Calculated properties

compound & case & theory & remark & average per-bond ICOHP of a 3-fold iridium-coordinated sulfur adatom at an fcc site (S–Ir bonds) [eV] & mean sulfur–iridium bond order from ICOBI for added sulfur bound to 3 iridium atoms in a face-centered cubic hollow site \\
\hline
initially clean Ir(111) after adsorption of 7.9 S atoms per nm² & surface unit cell of 0.76 nm² & r²SCAN+rVV10 & from a provisional projection & -3.32 & 0.52 \\